Task: estimate the r²SCAN result for LuZr$_{2}$NbO$_{8}$ (C2).
Answer: cell volume per atom 11.6 A^3/atom

Q: What does r²SCAN give for Zn$_{2}$BeTe$_{3}$ (Cmc2$_{1}$) (temperature: 300)?
A: The lattice thermal conductivity κ$_{L}$ in the c direction at 300 K from the phonon BTE with the r2SCAN functional is 14.16 W/(m·K) and the κ$_{L}$(isotopically pure)/κ$_{L}$(natural) − 1 (r2SCAN, 300 K) is 4.0 %.

Q: What does r²SCAN give for CoO(OH) (R3m)?
A: The enthalpy of formation is -1.25 eV per atom.

Task: estimate the r²SCAN result for the (111) surface of RuPtAl$_{2}$ (P4/mmm).
Answer: workfunction 4.88 eV

Task: estimate the r²SCAN result for BeZnSnGeP4 (I-4).
Answer: magnetic moment per atom 0.00 μ_B/atom

Q: What does HSE06 give for CdGeTe$_{2}$ (Pnma)?
A: The theoretical E$_{gap}$ is 1.81 eV.

Q: What does r²SCAN give for NiCo$_{2}$Te$_{4}$ (Fd$\bar{3}$m)?
A: The crystal density is 7.79 g/cm^3, the energy relative to competing phases is 0 meV/atom, the atomisation energy per atom is 3.48 eV per atom and the Fermi-level density of states is 0.32 per eV per atom.

Q: What does r²SCAN+rVV10 give for K2CdZnP2 (Pmm2)?
A: The enthalpy of formation is -0.50 eV per atom.

Task: estimate the r²SCAN+rVV10 result for Cu$_{5}$Sc$_{3}$Se$_{7}$ (P3) (temperature: 300).
Answer: lattice thermal conductivity κ$_{L}$ in the c direction at 300 K from the phonon BTE with the r2SCAN functional 0.94 W/(m·K)

Q: What does HSE06 with independent particles give for MgHg5S6 (C2) (wavelength: 193)?
A: The absorption coefficient α at λ = 193 nm from the HSE06 band structure is 112.90 per μm and the electronic contribution to the relative permittivity from HSE06 bands at the independent-particle level is 5.70.

Task: estimate the r²SCAN, from the Fermi surface result for NaSr$_{2}$Ge$_{2}$ (P4/mbm).
Answer: mean plasma frequency 2.78 eV

Q: What does r²SCAN give for Al2SiO5 (Pnnm)?
A: The magnetic moment per atom is 0.00 μ_B/atom.

Task: estimate the Boltzmann equation in PET-OMat, on a structure that the potential relaxed and DFT didn't result for CsGdO$_{2}$ (P6$_{3}$/mmc) (temperature: 300).
Answer: relative coherence contribution to the lattice thermal conductivity at 300 K (BTE, machine-learned potential) 5.13 %, four-phonon scattering rate normalized to the total rate for heat-carrying phonons at 300 K (BTE with MLP force constants) 12.9 %, Λ$_{50}$ at 300 K (phonon BTE, MLIP) 14.4 nm, BTE-calculated a-axis lattice thermal conductivity κ$_{L}$ at T = 300 K using a machine learning potential (MLP) 4.46 W/(m·K), lattice thermal conductivity along the b axis at 300 K from the Boltzmann transport equation with a machine-learning potential 4.46 W/(m·K) and lattice thermal conductivity along the c axis at 300 K (BTE, MLIP) 2.59 W/(m·K)

Task: estimate the r²SCAN result for Ni$_{3}$BeZn$_{2}$ (P4/mmm) (spin-orbit: if heavy).
Answer: r2SCAN electron-phonon resistivity at 300 K in the lowest-resistivity direction, including any SOC correction 3.08 μΩ-cm, resistivity anisotropy ρ$_{max}$/ρ$_{min}$ (r2SCAN, with any spin-orbit correction) 1.71, phonon contribution to the electrical resistivity at 77 K (Ziman formula) 0.53 μΩ-cm, temperature coefficient of the phonon-limited resistivity at 300 K (r2SCAN, with any spin-orbit correction) 0.388 % per K, τ$_{Drude}$ (300 K, r2SCAN, SOC-corrected where applicable) 30.1 fs and plasma frequency (r2SCAN, with any SOC correction) 6.19 eV

Q: What does r²SCAN+U give for K$_{4}$ZnMnV$_{4}$O$_{14}$ (P$\bar{4}$)?
A: The compression modulus is 41 GPa.

Q: What does r²SCAN give for Cs$_{3}$AuSi$_{4}$ (Pmmn)?
A: The r2SCAN-calculated ε$_{inf}$ is 7.70.